Computed values

r²SCAN+rVV10 run on α-cristobalite SiO2(101) with 4.9 Q³ silanols/nm², O atom (in C3H7O2Si; bonded to C and Si) of the adsorbed product of the step O-SiMe2(NMe2)* + HCOOH → O-SiMe2(O2CH)* + HNMe2 (earlier: SiMe2(NMe2)2 binds at O-H and loses NMe2 as HNMe2), surface coverage 0.61 nm⁻² (remark: the product may have lower forms) finished: interatomic distance between bonded O and C atoms = 1.31 Å, interatomic distance between bonded O and Si atoms = 1.73 Å, height above the topmost non-hydrogen atom of the adsorbate-free surface = 2.3 Å
r²SCAN+rVV10 run on bare (0001)-oriented ruthenium surface, O atom (in C6H5CoO; bonded to C, and to Ru of the surface) of reacted CoCp(CO)2 (split into C6H5CoO (on Ru) and CO (on Ru)), surface coverage 0.99 nm⁻² (remark: other products may be lower) finished: interatomic distance between bonded O and C atoms = 1.24 Å, adsorbate–surface O–Ru bond length = 2.19 Å, height above the topmost non-hydrogen atom of the adsorbate-free surface = 2.1 Å
r²SCAN+rVV10 run on bare CoSi2(111), ending in a Si-Co-Si trilayer, O atom (bonded to C, and to Si of the surface; one of 2 alike) of intact adsorbed CO2, coverage 0.91 per nm² finished: interatomic distance between bonded O and C atoms = 1.31 Å, adsorbate–surface O–Si bond length = 1.80 Å, height above the topmost non-hydrogen atom of the adsorbate-free surface = 1.6 Å
r²SCAN+rVV10 run on bare (110)-oriented tungsten surface, O atom (in CO; bonded to C, and to W of the surface) of reacted tricarbonyl(1,3-cyclohexadiene)ruthenium (split into C8H8O2Ru (on W) and CO (on W)), surface coverage 0.88 nm⁻² (remark: other products may be lower) finished: interatomic distance between bonded O and C atoms = 1.25 Å, adsorbate–surface O–W bond length = 2.26 Å, height above the topmost non-hydrogen atom of the adsorbate-free surface = 2.2 Å
r²SCAN+rVV10 run on O(2×1)/Mo(110) with threefold-hollow adsorption at θ_O = 0.5, O atom (in C2F3O2; bonded to C) of reacted CF3COOH (split into C2F3O2 (on Mo) and H (on Mo)), surface coverage 0.89 nm⁻² (remark: other products may be lower) finished: interatomic distance between bonded O and C atoms = 1.19 Å, height above the topmost non-hydrogen atom of the adsorbate-free surface = 2.0 Å
r²SCAN+rVV10 run on gaseous tetrakis(tert-butoxo)titanium (Ti(OtBu)4), O atom (bonded to C and Ti; one of 4 alike), isolated gas-phase molecule finished: interatomic distance between bonded O and C atoms = 1.42 Å, interatomic distance between bonded O and Ti atoms = 1.80 Å
r²SCAN+rVV10 run on Si0.5Ge0.5(100)-(2×1) with the dangling bond of every dimer atom saturated by one H, O atom (in C2H5O2; bonded to C, and to Si of the surface) of reacted acetic acid (turned into C2H5O2 (with H from the slab, on Si)), surface coverage 0.82 nm⁻² (remark: one random arrangement of the alloy; other products may be lower) finished: interatomic distance between bonded O and C atoms = 1.42 Å, adsorbate–surface O–Si bond length = 1.66 Å, height above the topmost non-hydrogen atom of the adsorbate-free surface = 1.5 Å
r²SCAN+rVV10 run on monoclinic ZrO2(-111) hydroxylated to 4.5 bridged OH groups/nm², O atom (in C3H5O2; bonded to C, and to Zr of the surface) of reacted EtCOOH (split into C3H5O2 (on Zr) and H (on O)), surface coverage 0.75 nm⁻² (remark: other products may be lower) finished: interatomic distance between bonded O and C atoms = 1.29 Å, adsorbate–surface O–Zr bond length = 2.18 Å, height above the topmost non-hydrogen atom of the adsorbate-free surface = 0.9 Å
r²SCAN+rVV10 run on gaseous dimethoxydimethylsilane (SiMe2(OMe)2), O atom (bonded to C and Si; one of 2 alike), isolated gas-phase molecule finished: interatomic distance between bonded O and C atoms = 1.42 Å, interatomic distance between bonded O and Si atoms = 1.65 Å
RPBE at r²SCAN's lattice run on 4H-SiC (P63mc), interstitial F next to interstitial O, 4H polytype, charge -1, Cs symmetry finished: O-C bond distance at the defect site = 1.439 Å, d_min(F–Si) at the defect = 1.880 Å
r²SCAN+rVV10 run on bare C54-TiSi2(001), O atom (in CO; bonded to C, and to Ti of the surface) of reacted CoCp(CO)2 (split into C5H5Co (on Si and Ti), CO (on Ti) and CO (on Si and Ti)), coverage 0.64 per nm² (remark: the thin slab distorts; the surface is metastable, as it has a lower form; other products may be lower) finished: interatomic distance between bonded O and C atoms = 1.30 Å, adsorbate–surface O–Ti bond length = 2.01 Å, height above the topmost non-hydrogen atom of the adsorbate-free surface = 1.9 Å
r²SCAN+rVV10 run on pristine α-Al2O3(0001), O atom (in C5H7O2; bonded to C, and to Al of the surface; accepting an H bond from O; one of 2 alike) of reacted acetylacetone (enol) (split into C5H7O2 (on Al) and H (on O)), surface coverage 0.73 nm⁻² (remark: other products may be lower) finished: interatomic distance between bonded O and C atoms = 1.28 Å, adsorbate–surface O–Al bond length = 1.88 Å, H-bond distance as acceptor, measured to the H on the donor O = 2.04 Å, height above the topmost non-hydrogen atom of the adsorbate-free surface = 2.0 Å
r²SCAN+rVV10 run on bare Ir(111), O atom (bonded to C) of intact adsorbed CO, coverage 0.98 per nm² finished: interatomic distance between bonded O and C atoms = 1.15 Å, height above the topmost non-hydrogen atom of the adsorbate-free surface = 3.2 Å
r²SCAN+rVV10 run on a-Si3N4 with 4.3 NH2/nm² and 4.3 NH/nm², O atom (in C9H10O2Ru; bonded to C, and to Si of the surface) of reacted RuCpEt(CO)2 (inserted into a surface Si-N bond), surface coverage 0.86 nm⁻² (remark: one small patch, and a learned potential made the glass; the surface is metastable, as it has a lower form; other products may be lower) finished: interatomic distance between bonded O and C atoms = 1.33 Å, adsorbate–surface O–Si bond length = 1.69 Å, height above the topmost non-hydrogen atom of the adsorbate-free surface = -0.7 Å
r²SCAN+rVV10 run on amorphous InGaZnO4 with 6.9 OH groups/nm², O atom (in C5HF6O2; bonded to C, and to Ga of the surface; one of 2 alike) of reacted hexafluoroacetylacetone (enol) (split into C5HF6O2 (on Ga) and H (on O)), surface coverage 0.86 nm⁻² (remark: one small patch, and a learned potential made the glass; the surface is metastable, as it has a lower form; other products may be lower) finished: interatomic distance between bonded O and C atoms = 1.24 Å, adsorbate–surface O–Ga bond length = 2.26 Å, height above the topmost non-hydrogen atom of the adsorbate-free surface = -0.2 Å
r²SCAN+rVV10 run on Si(100)-(2×1), with one NH2 and one H on each dimer, and every NH2 on the same side of the row, O atom (in CO; bonded to C; accepting an H bond from N) of reacted CO (turned into CH2NO (with NH2 from the slab, on Si)), coverage 0.85 per nm² (remark: other products may be lower) finished: interatomic distance between bonded O and C atoms = 1.23 Å, H-bond distance as acceptor, measured to the H on the donor N = 2.02 Å, height above the topmost non-hydrogen atom of the adsorbate-free surface = 0.7 Å
r²SCAN+rVV10 run on clean (100)-oriented TiN surface, O atom (in CO; bonded to C) of the adsorbed product of the step Ru(dmbd)(CO)3 → Ru(dmbd)(CO)2* + CO* (dmbd = 2,3-dimethylbutadiene), surface coverage 0.86 nm⁻² (remark: the product may have lower forms) finished: interatomic distance between bonded O and C atoms = 1.14 Å, height above the topmost non-hydrogen atom of the adsorbate-free surface = 3.1 Å
r²SCAN+rVV10 run on bare RuAl(110), O atom (bonded to C, and to Ru of the surface; one of 2 alike) of intact adsorbed CO2, coverage 1.00 per nm² finished: interatomic distance between bonded O and C atoms = 1.23 Å, adsorbate–surface O–Ru bond length = 2.30 Å, height above the topmost non-hydrogen atom of the adsorbate-free surface = 2.5 Å
r²SCAN+rVV10 run on monoclinic HfO2(-111) fluorinated to 18.3 F atoms/nm², O atom (bonded to C, and to Hf of the surface) of intact adsorbed acetic acid, surface coverage 0.76 nm⁻² (remark: the surface is metastable, as it has a lower form; a bond of the surface opens) finished: interatomic distance between bonded O and C atoms = 1.24 Å, adsorbate–surface O–Hf bond length = 2.16 Å, height above the topmost non-hydrogen atom of the adsorbate-free surface = 0.0 Å
r²SCAN+rVV10 run on amorphous Si2N2O with 1.7 NH2, 3.4 OH and 3.4 NH per nm², O atom (in C2H4O; bonded to C, and to Si of the surface) of reacted MeCHO (turned into C2H6NO (with NH2 from the slab, on Si)), surface coverage 0.85 nm⁻² (remark: one small patch, and a learned potential made the glass; the surface is metastable, as it has a lower form; other products may be lower) finished: interatomic distance between bonded O and C atoms = 1.42 Å, adsorbate–surface O–Si bond length = 1.62 Å, height above the topmost non-hydrogen atom of the adsorbate-free surface = -0.5 Å
r²SCAN+rVV10 run on bare (111)-oriented copper surface, O atom (in CO; bonded to C) of reacted COS (split into CO (on Cu) and S (on Cu)), surface coverage 1.14 nm⁻² (remark: other products may be lower) finished: interatomic distance between bonded O and C atoms = 1.16 Å, height above the topmost non-hydrogen atom of the adsorbate-free surface = 2.6 Å
r²SCAN+rVV10 run on gaseous bis(acetylacetonato)platinum (Pt(acac)2), O atom (bonded to C and Pt; one of 4 alike), isolated gas-phase molecule finished: interatomic distance between bonded O and C atoms = 1.28 Å, interatomic distance between bonded O and Pt atoms = 1.98 Å